DFT results

Crystal; Symmetry; Case; Theory; Remark; Result
MgVO3; Cmcm; Mo substituting for V, 1 in 6; BEEF-vdW; -; "net spin moment of the cell 5.001 μB; largest spin moment on one atom 1.003 μB"
pyrite-type GeN2; Pa-3; substitutional Cd impurity at the Ge site, on 1 of 8 sublattice sites; rMS-RPBEl; -; substitution energy 3.72 eV
(100)-oriented V2WCr3 surface; Cmmm; thickness t = 6.2 Å; HSEsol; -; computed band gap 0.00 eV
In2CrMnO6; P1; neutral O vacancy (site 1 of 6), 30-atom supercell; GW (G0W0@r²SCAN); -; "computed widest gap near the Fermi level 0.785 eV; computed gap between filled and empty levels 0.785 eV"
Cd4Sn3GeAs8; C2; -; PET-MAD-S 1.6 (machine-learned potential); -; "transverse speed of sound in a polycrystal 2.070 km/s; elastic Debye temperature 228.1 K"
PdZn5; -; (010)-cut slab, roughly 12 angstroms thick; hybrid DFT (HSE06); -; density of states within about 0.2 eV of the Fermi level 0.216 states/eV per atom
(100)-oriented ZnSb2 surface; P43212; thickness t = 8.9 Å; hybrid DFT (HSE06); -; ionization potential 5.24 eV
Al5N4As; Cm; neutral Al vacancy (next to 4 N), 30-atom cell, μ_i = μ_i(pure element); DFT (r2SCAN); -; defect formation energy 5.87 eV
CdHgZn2Se4; Pm; -; PBEsol+D3(BJ); doubtful: the gap is so narrow that the bands may be inverted; mean electron mass 0.03 electron masses
Ga6Se5S; Cm; -; HISS; doubtful; mean electron mass 0.38 electron masses
Nb3Cr; Fm-3m; Mn substituting for Cr, 1 in 8; hybrid DFT (HSE06); -; density of states within about 0.4 eV of the Fermi level 0.930 states/eV per atom
Hf4InC2As; P-6m2; -; WC; -; density of states within about 0.4 eV of the Fermi level 0.397 states/eV per atom
(0001)-oriented Pd3Cu surface; P63/mmc; thickness t = 11.1 Å; BEEF-vdW; -; surface energy 1.27 J/m²
Sr2Pt4Zn3Al; P-4m2; neutral Zn-on-Pt antisite defect (site 1 of 3), 40-atom supercell; DFT-PBEsol; -; density of states within about 0.4 eV of the Fermi level 0.384 states/eV per atom
(110)-oriented Ru4CuAl5 surface; P4/m; thickness t = 9.3 Å; DFT (r2SCAN); -; surface energy 3.16 J/m²
CsAgBr3; I4/mmm; -; DFT-PBEsol; -; volume 30.9 Å³ per atom
(100)-oriented Ir3Zn7 surface; C2/m; thickness t = 13.3 Å; DFT-PBEsol; -; density of states within about 0.2 eV of the Fermi level 0.328 states/eV per atom
CaPd6In6; C2/m; -; WC; -; density of states within about 0.4 eV of the Fermi level 0.468 states/eV per atom
Fe3Ge2; C2/m; -; r²SCAN+rVV10; -; "density of states within about 0.4 eV of the Fermi level 0.487 states/eV per atom; spin polarisation near the Fermi level -12.14 %; largest spin moment on one atom 2.441 μB"
Mg7Sc; Fm-3m; neutral Mg interstitial, 64-atom cell; DFT-PBEsol; -; density of states within about 0.4 eV of the Fermi level 0.706 states/eV per atom
CsKNaI3; C2/m; -; DFT (r2SCAN); -; "density 3.543 g/cm³; mean distance to the nearest neighbour 3.448 Å; lattice constant a 26.44 Å; lattice constant b 4.978 Å; lattice constant c 8.675 Å; β of the conventional cell 109.0 °"
(110)-oriented Mg4Pt2Ga3 surface; C2/m; thickness t = 8.1 Å; DFT (r2SCAN); -; work function 3.72 eV
Ag2HgSnS2Se2; C2; substitutional Cl impurity at the Se site, on 1 of 8 sublattice sites; DFT-PBEsol; -; substitution energy -0.12 eV
KScTi2O6; C2/c; substitutional Sn impurity at the Sc site, on 1 of 4 sublattice sites; DFT (LDA); -; "net spin moment of the cell 1 μB; largest spin moment on one atom 0.564 μB"
(010)-oriented InGa4P4As surface; Cm; thickness t = 5.9 Å; HISS+SOC; -; ionization potential 5.98 eV
(010)-oriented BaHfSe3 surface; Cmcm; thickness t = 10.7 Å; DFT (r2SCAN); -; ionization potential 4.60 eV
Hf2NbTi2C5; R-3m; -; DFT (r2SCAN); -; "lattice constant a 3.179 Å; lattice constant c 38.76 Å"
W4MoS7Se3; Cm; -; PET-OMat-S+D3(BJ) (machine-learned potential); without LO-TO splitting; top optical phonon 434 cm⁻¹
ZrNbSe2Te2; P2/m; substitutional Sb impurity at the Te site, on 1 of 8 sublattice sites; DFT (LDA); -; density of states within about 0.4 eV of the Fermi level 0.555 states/eV per atom
ScAgP2Se6; P-31c; two-dimensional (2D) nanosheet, 1L; HSE06+D3; -; ionization potential 6.36 eV
Ba2CaAl2P4; C2/m; -; DD-r²SCANH; -; "computed widest gap near the Fermi level 1.304 eV; computed gap between filled and empty levels 1.304 eV"
In6P2As3Sb; C2; neutral As vacancy (site 2 of 3), 36-atom cell; hybrid DFT (HSE06); -; "computed widest gap near the Fermi level 0.622 eV; computed gap between filled and empty levels 0.000 eV"